AgAu₃Cu₂Sn₂ [Pm], biaxially strained by +3% in the (001) plane, cell otherwise fixed; PET-MAD-S 1.6 (machine-learned potential); energy relative to the unstrained cell 20.10 meV/atom; mean in-plane stress, positive in tension 5.476 GPa